Computed values

Task: estimate the r2SCAN+U result for BiMgCrO5 (P21/c).
Answer: volume dependence of the magnetic moment, ∂ln m/∂ln V -0.07 and K 68.8 GPa

Task: estimate the r2SCAN result for cubic CoMn (Pm-3m).
Answer: volume dependence of the magnetic moment, ∂ln m/∂ln V 0.26 and K 204 GPa

Task: estimate the r2SCAN result for cubic Zn4VNb (F-43m).
Answer: volume dependence of the magnetic moment, ∂ln m/∂ln V 7.01 and K 117 GPa

Task: estimate the r2SCAN+U result for NiIrO4 (Cmmm).
Answer: volume dependence of the magnetic moment, ∂ln m/∂ln V 1.24 and K 186 GPa